DFT results

r2SCAN run on trigonal InTiO (P321) finished: formation energy = -1.82 eV per atom
r2SCAN run on rhombohedral Mg5Co2Ni6Zn3 (R-3m) finished: formation energy = -0.06 eV per atom
r2SCAN run on rhombohedral InCrO3(01-12) (R3c) (remark: may be polar) finished: surface energy = 1.56 J/m²
r2SCAN run on orthorhombic LiTi2N3 (Cmcm) finished: volume = 11.1 Å³ per atom